Relaxed structures from a DFT study of MoO2Cl2 adsorbed on Mo/N-terminated β-Mo2N(001)

They can include metastable forms and reference structures, such as a clean host or a free molecule. Learned potentials proposed many of the starting structures, and made any amorphous part.

A slab (Cl2Mo73N36O2), relaxed in rev-vdW-DF2 with the first 72 atoms held:
113
Lattice="12.0037 0 0 -3.0009 9.0027 0 0 0 25" pbc="T T F"
Mo 1.511 1.5 6
Mo 7.512 1.5 6
Mo -1.49 4.501 6
Mo 4.511 4.501 6
Mo 1.51 7.502 6
Mo 7.512 7.502 6
N 0.01 0 6.094
N 6.012 0 6.094
N 3.011 3.001 6.094
N 9.013 3.001 6.094
N 0.01 6.002 6.094
N 6.012 6.002 6.094
Mo 4.511 1.5 6.188
Mo 10.513 1.5 6.188
Mo 1.511 4.501 6.188
Mo 7.512 4.501 6.188
Mo -1.49 7.502 6.188
Mo 4.511 7.502 6.188
Mo 3.011 0 7.997
Mo 9.013 0 7.997
Mo 0.01 3.001 7.997
Mo 6.012 3.001 7.997
Mo 3.011 6.002 7.997
Mo 9.013 6.002 7.997
N 1.511 1.5 8.091
N 7.512 1.5 8.091
N -1.49 4.501 8.091
N 4.511 4.501 8.091
N 1.51 7.502 8.091
N 7.512 7.502 8.091
Mo 0.01 0 8.185
Mo 6.012 0 8.185
Mo 3.011 3.001 8.185
Mo 9.013 3.001 8.185
Mo 0.01 6.002 8.185
Mo 6.012 6.002 8.185
Mo 4.511 1.5 9.993
Mo 10.513 1.5 9.993
Mo 1.511 4.501 9.993
Mo 7.512 4.501 9.993
Mo -1.49 7.502 9.993
Mo 4.511 7.502 9.993
N 3.011 0 10.088
N 9.013 0 10.088
N 0.01 3.001 10.088
N 6.012 3.001 10.088
N 3.011 6.002 10.088
N 9.013 6.002 10.088
Mo 1.511 1.5 10.182
Mo 7.512 1.5 10.182
Mo -1.49 4.501 10.182
Mo 4.511 4.501 10.182
Mo 1.51 7.502 10.182
Mo 7.512 7.502 10.182
Mo 0.01 0 11.99
Mo 6.012 0 11.99
Mo 3.011 3.001 11.99
Mo 9.013 3.001 11.99
Mo 0.01 6.002 11.99
Mo 6.012 6.002 11.99
N 4.511 1.5 12.084
N 10.513 1.5 12.084
N 1.511 4.501 12.084
N 7.512 4.501 12.084
N -1.49 7.502 12.084
N 4.511 7.502 12.084
Mo 3.011 0 12.178
Mo 9.013 0 12.178
Mo 0.01 3.001 12.178
Mo 6.012 3.001 12.178
Mo 3.011 6.002 12.178
Mo 9.013 6.002 12.178
N 3.001 3.007 14.042
N -0.007 6.014 14.045
N 3.012 8.999 14.033
N 0.004 0.001 14.051
Mo 1.514 1.522 14.116
Mo 7.493 1.488 14.138
N 9.015 3 14.052
Mo 4.5 4.474 14.149
N 6.021 5.986 14.052
Mo 1.525 7.516 14.122
Mo -1.499 4.505 14.158
Mo -1.527 7.478 14.249
Mo 7.518 7.5 14.159
Mo 4.519 1.493 14.256
Mo 10.517 1.507 14.261
Mo 1.509 4.525 14.252
Mo 7.54 4.522 14.255
Mo 4.507 7.482 14.255
Mo 9.024 0.004 15.967
Mo -0.001 2.999 15.97
Mo 9.051 3.016 16.045
Mo 0.001 5.971 16.034
Mo 3.009 6.003 15.965
Mo 6.018 6.043 16.039
Mo 9.013 6.005 15.966
Mo 8.972 8.987 16.044
Mo 3.024 0.043 16.091
Mo 3.079 2.972 16.124
Mo 5.998 2.978 16.088
Mo 5.968 0.062 16.172
N 1.44 1.522 16.217
N 7.584 1.492 16.24
N 1.515 7.441 16.238
N 4.524 4.558 16.25
N -1.5 4.518 16.355
N 7.518 7.492 16.36
Mo 4.481 1.336 18.049
O 3.099 0.132 18.082
O 5.885 0.132 18.145
Cl 6.16 3.144 18.546
Cl 2.841 3.174 18.572
